First-principles data

r2SCAN meta-GGA run on InGaZnO₄ (R3m) containing 3.1×10²¹ cm⁻³ of Sn_Ga defects (25% of Ga sites), non-SOC calculation, crystal with distinct Ga and Zn layers, ordered array of charge-neutral dopants, undoped lattice constants from r2SCAN (remark: not checked against measurements) finished: Fermi energy measured from the bottom of the conduction band for rigid filling of the undoped host bands with as many electrons = 1.979 eV, DOS at the Fermi level in the rigid-band approximation (undoped host, same electron density) = 3.4e+21 per eV per cm³
ωB97M-V/SMD//B3LYP-D4 run on bond-breaking attack of HF with H₃O⁺ on the Si–Si bond of the Si model cluster Si(OH)₃-SiH₃ in water, explicit solvation by 3 extra waters, 1 molar etchant in preassociated form, associative channel (remark: this method missed its lab check) finished: gas-phase electronic energy component of the Gibbs free energy of activation at 25 °C = 125.6 kJ mol⁻¹, implicit solvation contribution to the free energy barrier at 25 °C = -104.0 kJ mol⁻¹, zero-point energy contribution to the Gibbs free energy of activation at 25 °C = 18.4 kJ mol⁻¹, thermal enthalpy part of the Gibbs energy barrier at 25 °C = -1.1 kJ mol⁻¹, contribution of the entropy of activation to ΔG‡ at 25 °C (−TΔS‡) = 55.3 kJ mol⁻¹
rev-vdW-DF2//r²SCAN+rVV10 run on previously adsorbate-free (111) face of bixbyite-structure In₂O₃ carrying 6.8 hydrogen adatoms per square nanometer, cell area 1.78 nm² (remark: a rebuilt layer, which a real surface needn't reach; electrons probably enter the slab's conduction band, so it's sensitive to the cell and method) finished: surface-modification-induced change in vacuum level relative to the electrostatic potential at the slab center = -0.98 eV
r²SCAN ΔSCF on r²SCAN+rVV10 geometries run on pristine Mo(110), surface Mo atom (bonded to 10 Mo, and to N of the adsorbate; 0.1 Å above the adsorbate-free surface's top heavy atom) beside intact adsorbed pyrrole, 0.89 nm⁻² coverage (remark: its lab check passed, but had no case like this) finished: Mo 3d5/2 core-electron binding energy (CEBE) from E_F on a scale anchored to one measured line = 227.91 eV, Mo 3d5/2 relative binding energy (substrate line set to zero) = 0.01 eV, Mo 3d5/2 core-level shift excluding final-state screening, relative to the same line of the substrate = 0.17 eV, Mo 3d5/2 core-level shift from the substrate line (final-state part only) = -0.16 eV
rev-vdW-DF2//r²SCAN+rVV10 run on F-covered Cu(110) at a coverage of 2.8 F atoms/nm², starting from the clean surface, removal of one surface atom as Cu(g), cell area 0.72 nm² (remark: not checked against measurements; an upper bound) finished: removal energy at the easiest site found, with any ligands taken from the surface = 4.02 eV
ωB97M-V//ωB97X-D3(BJ) run on the gas-phase dissociation Ir(MeCp)(chd) → Ir(chd) + MeCp, chd: 1,3-cyclohexadiene (remark: not checked against measurements) finished: bond dissociation energy D_0 = 5.57 eV
r²SCAN on r²SCAN+rVV10 geometries run on amorphous InGaZnO₄ network, reaction In-O + H2O → In-OH + H-O of one molecule with one In-O bond, at one representative 2.19 Å In–O bond, attacked In coordinated by 6 O, leaving O by 4 In at 108°, 112° and 139° to that bond (remark: the same calculation in r2SCAN+rVV10 missed its lab check on reaction energies; a learned potential made the glass; other bonds change too; the search is unsure in glasses with a metal; the attacked bond doesn't fully break) finished: overall reaction energy from the free gas molecule and guest-free glass to the product (negative if downhill) = 0.80 eV
HSE06-D3(BJ)//r²SCAN+rVV10 run on amorphous Si₃N₄ with surface densities of 4.3 NH₂ and 4.3 NH per nm², reaction N-H* + benzaldehyde → N-(benzaldehyde·H)*, supercell area of 1.16 nm² (remark: r2SCAN+rVV10 missed its lab check on barriers; its edge-sharing tetrahedra may be unusually reactive; one patch of a glass that a learned potential made; the slab has a lower form) finished: reaction barrier from the adsorbed state = 0.96 eV, transition-state level, with the zero of energy at the separated reactants = 0.08 eV
ωB97M-V/SMD//B3LYP-D4 with 12 explicit outer waters run on [MoF₃(OH)₃]²⁻ in aqueous solution, octahedrally coordinated, triplet spin state (remark: a species may have a lower form) finished: summed IAO partial charge of the outer waters = -0.51 e
transition-state theory on HSE06-D3(BJ)//r²SCAN+rVV10 run on amorphous WO3 with 4.1 OH per nm² (a model of tungsten's native oxide), carrying the product of O-H* + MoO2Cl2 → O-MoO2Cl* + HCl, reaction MoO2Cl* + H2 → MoHO2* + HCl, cell footprint 1.46 nm², gas pressure set to 10 Pa (remark: not checked against measurements; a lower path may exist; one patch of a glass that a learned potential made; the precursor's own reaction is doubtful) finished: log10 of the site-normalised net rate (s⁻¹) at 150 °C, parallel reactions not considered = -12.7, log10 of the site-normalised net rate (s⁻¹) at 250 °C, parallel reactions not considered = -9.8, log10 of the site-normalised net rate (s⁻¹) at 350 °C, parallel reactions not considered = -7.8, log10 of the site-normalised net rate (s⁻¹) at 450 °C, parallel reactions not considered = -6.4
DD-r²SCAN run on low quartz (SiO₂), silver interstitial, spin-polarized, total moment 1 μB at charge state 0 and 0 μB at charge state -1, not the lowest-energy structure but a metastable one at charge state 0 (remark: one charge is never the lowest (negative U); from an extrapolated curve; such barriers missed their lab check, and real ones can be far lower) finished: height of the crossing point above the initial-state minimum in the configuration coordinate diagram, electron capture at q = 0 = 2.41 eV
r2SCAN meta-GGA run on amorphous In-Ga-O (In:Ga = 3:1) containing one interstitial N₂ molecule, adjacent to a void, where the charge 0 state is an N₂ molecule with no metal bound to either N, Fermi energy at the conduction band edge, relative to gaseous N₂ (remark: a learned potential made the glass; not checked against measurements; without dispersion; one site in one model) finished: defect formation energy E^f[X^q] for q = 0 = 1.21 eV
LAK on r²SCAN geometries run on crystalline InP (F-43m) containing 6.25 Cd_In impurities per hundred In sites (1.2×10²¹ cm⁻³), neutral dopants in a periodic supercell, lattice constants fixed at the undoped r2SCAN+rVV10 values, without SOC (remark: not checked against measurements) finished: penetration of the Fermi level into the valence band = 0.232 eV, E_C − E_F = 1.807 eV
r²SCAN+rVV10 run on hydroxylated monoclinic HfO₂ (1̄11) facet with 2.3 terminal OH and 2.3 μ-OH groups per nm², surface O atom (bonded to 3 Hf, and to Ru of the adsorbate; 1.6 Å below the adsorbate-free surface's top heavy atom) beside the adsorbed product of the step O-H* + Ru(EtCp)(dmpd) → O-Ru(EtCp)* + Hdmpd (dmpd = 2,4-dimethylpentadienyl), 0.76 nm⁻² coverage (remark: the product may have lower forms) finished: min. O-Hf bond distance = 2.11 Å, longest O–Hf bond = 2.16 Å, length of the O-Ru bond to the adsorbed species = 2.26 Å
r²SCAN+rVV10//rev-vdW-DF2 run on the reaction (CH3)3CN* → CH3C(CH2)(CH3)N* + H* on Si-terminated tetragonal MoSi2(112) (remark: the same calculation in rev-vdW-DF2 missed its lab check) finished: reaction barrier measured from the adsorbed reactant = 1.79 eV
DLPNO-CCSD(T)/CBS//B3LYP-D4 plus ωB97M-V/SMD solvation run on the aqueous cleavage of the Si-H bond of Si(SiH3)3-H (a cluster model of silicon) by HO2⁻ (keeping its O-O bond), 3 further explicit waters, etchant at 1 mol/L, associative path (remark: this method missed its lab check; the change with temperature is unreliable) finished: log10 k (Eyring, per bond, k in s⁻¹, 80 °C, 1 M etchant) = -1.8
r²SCAN+rVV10 run on single Re atom on freestanding pristine monolayer InSe, in its adsorbed configuration (remark: this method missed its lab check) finished: magnitude of z relative to the sheet midplane = 4.31 Å
rev-vdW-DF2 with spin-orbit coupling run on monolayer PtSe2 on a polar monolayer of CuInP2Se6, √3×√3 on 1×1 cells, rotated by 30°, the polar layer strained to fit, the polar layer's dipole away from PtSe2, which lies on its side without the Cu (remark: not checked against measurements) finished: VB offset (positive when the PtSe₂ edge lies above the polar layer's) = 0.359 eV, E_VBM(PtSe₂) − E_vac(below the polar layer) = -5.161 eV
B2GP-PLYP-D3(BJ)//ωB97X-D3(BJ) run on RhCl(g) + e⁻ → Rh⁻(g) + Cl(g) (remark: not checked against measurements; an atom's spin-orbit lowering may be too small) finished: thermochemical onset at 0 K = 2.50 eV
rev-vdW-DF2 run on the reaction Mo((CH3)3CNH)(NH3)* → Mo((CH3)3CNH)(NH2)* + H* on Mo/N-terminated β-Mo2N(001) (remark: this method missed its lab check; the program warned about an electronic state) finished: reaction barrier measured from the adsorbed reactant = 0.54 eV
RPBE//r²SCAN+rVV10 run on (2×1)-reconstructed Si(100) carrying one F on every dimer atom, etch step (*Ge)(*Si)(*SiF)SiF → the surface without it + SiF2(g) (SiF2 leaving, with its neighbour's F; Ge in place of one of the site's Si neighbours), cell area 1.18 nm² (remark: r2SCAN+rVV10 missed its lab check on barriers; a spin crossing wasn't calculated; for the first to leave a perfect terrace; the products lie above the transition state; the saddle covers only part of the step) finished: barrier height = 3.87 eV, max_(i<j) (E_j − E_i) along the reaction path, including desorption = 3.87 eV
r2SCAN meta-GGA run on ZrO₂ in the polar orthorhombic Pca2_1 structure with Mo replacing 12.5% of the cations and 6.25% of the cation sites left empty for charge compensation, cell relaxed to zero stress, single Zr₂₆Mo₄O₆₄ SQS, all units switched together through Pbcm, oxygen penetrating the cation planes (remark: the same calculation in r2SCAN+rVV10 missed its lab check; real films switch at far lower fields) finished: intrinsic coercive field from the maximum slope of the switching path, forward = 27.6 MV/cm, E_c (intrinsic, max. path slope, backward) = 20.7 MV/cm
rev-vdW-DF2 run on SiH3CH3 adsorbed on Si-terminated tetragonal WSi2(112) finished: C–H bond length in the adsorbate = 1.10 Å, C–Si bond length in the adsorbate = 1.88 Å, length of the longest Si-H bond within the adsorbed species = 1.50 Å
r²SCAN + Boltzmann transport run on D022 Al₃Hf, D0₂₂ phase (remark: this method missed its lab check) finished: a-axis phonon-limited resistivity at 295 K = 9.10 uOhm cm, electrical resistivity due to phonon scattering at 295 K, current along c = 9.86 uOhm cm, average electrical resistivity over crystal directions at 295 K, phonon scattering only = 9.34 uOhm cm
HSE06 on r²SCAN geometries run on P63mc ZnO containing 2.6×10²¹ cm⁻³ of Cd_Zn substitutional defects (6.25% of Zn sites), periodic charge-neutral doping, pristine r2SCAN lattice constants, SOC not included (remark: not checked against measurements) finished: electron–dopant coupling strength (RMS matrix element × cell volume, Δk = 0.60 Å⁻¹, 1.05 eV from the CB edge) = 49 eV Å³
r²SCAN+rVV10//rev-vdW-DF2 run on dissociation of adsorbed NH₂ into adsorbed NH and adsorbed H on the Ru/Si-terminated (110) surface of CsCl-type RuSi (remark: the same calculation in rev-vdW-DF2 missed its lab check) finished: reaction barrier measured from the adsorbed reactant = 0.97 eV
ωB97X-D3(BJ) run on transition state for gas-phase oxidative addition of CH₃OH to MoCl₄ to give MoH(CH₃O)Cl₄, reaction path with spin multiplicity 1 finished: O···H separation in the bond undergoing cleavage = 1.45 Å, breaking-bond O-H MBO = 0.16, distance between the Mo and O atoms of the bond being made = 2.04 Å, Mayer bond order of the forming Mo-O bond = 0.74, distance between the Mo and H atoms of the bond being made = 1.63 Å, Mayer bond order of the forming Mo-H bond = 0.71
rev-vdW-DF2//r²SCAN+rVV10 run on Ge(100)-(2×1), with one F on each dimer atom, etch step (*Ge)2GeF2 + HF(g) → (*Ge)GeF3 + *GeH (HF breaking the Ge-Ge back bond; once the site has reacted with 1 F2), 1.28 nm² cell (remark: r2SCAN+rVV10 missed its lab check on barriers) finished: activation energy E_a with respect to the adsorbed reactant state = 1.47 eV, transition-state energy minus the sum of the isolated reactant energies = 1.01 eV, energy barrier for the reverse reaction = 0.89 eV
DD-RSH-CAM run on monoclinic As₂Se₃, substitutional sodium impurity at the arsenic site, site 4e (3 × Se, mean bond length 2.42 Å) finished: transition level (2+/0) above E_v = 0.60 eV, transition level (2+/0) below E_c = 1.59 eV, transition level (0/2-) above E_v = 1.43 eV, transition level (0/2-) below E_c = 0.76 eV
HSE06 (relaxed in HSE06) run on H_i in a-In-Ga-Zn-O (In:Ga:Zn = 1:2:1), simulation cell of 171 atoms, sample ID 4, Fermi level at the conduction band bottom, energies vs. ½H₂ (remark: a learned potential made the glass; not checked against measurements) finished: lowest defect formation energy over all sites, charge state +1 = -1.08 eV, formation energy E_f at the most favorable site for charge -1, with the -1 state restricted to the hydride = 0.71 eV
PBE0-D3(BJ)//ωB97X-D3(BJ) run on electron-induced heterolytic cleavage GaH₃(NH₃) → GaH₂(NH₃)⁺ + H⁻ in the gas phase (remark: not checked against measurements) finished: thermochemical onset at 0 K = 8.44 eV
r²SCAN+rVV10 run on octafluorocyclobutane adsorbed on bare Ti(0001), coverage 0.84 per nm², intact (remark: the slab's magnetism is unchecked; the slab's magnetism is probably much exaggerated; at best metastable, as a reacted form is lower in r2SCAN+rVV10; some Bader basins are ill defined) finished: Bader charge on the adsorbate (net, positive for electron loss) = -0.12 e